1. gamma-TiCu (P4/nmm), (001) surface: r2SCAN (remark: on (001), O next to Cu, H to Cu and Ti) r2SCAN activation energy for dissociation of adsorbed H2O 0.70 eV, r2SCAN activation energy for H2O dissociation from the gas phase 0.26 eV, transition-state (TS) energy for H2O splitting at the r2SCAN level 0.264 eV
2. Hf1 Sb1 Ti1 (I4/mmm, No. 139), (001) slab: r2SCAN (remark: on (001), next to Hf) r2SCAN activation energy for dissociation of adsorbed H2O 0.67 eV, transition-state (TS) energy for H2O splitting at the r2SCAN level -0.083 eV, adsorption energy ΔE_ads of H2O dissociated into neighboring fragments, calculated with r2SCAN -2.16 eV
3. BaSb3 (C2/m), (001) surface: r2SCAN (remark: on (001), O next to Ba, H to Ba and Sb) r2SCAN activation energy for dissociation of adsorbed H2O 0.96 eV, r2SCAN activation energy for H2O dissociation from the gas phase 0.28 eV, adsorption energy ΔE_ads of H2O dissociated into neighboring fragments, calculated with r2SCAN 0.22 eV, transition-state (TS) energy for H2O splitting at the r2SCAN level 0.276 eV
4. ordered Hf0.5Ti0.5N (R-3m, No. 166), (10-14) slab: r2SCAN (remark: on (10−14), O next to Hf, H to Hf and N) r2SCAN activation energy for dissociation of adsorbed H2O 0.18 eV, transition-state (TS) energy for H2O splitting at the r2SCAN level -0.55 eV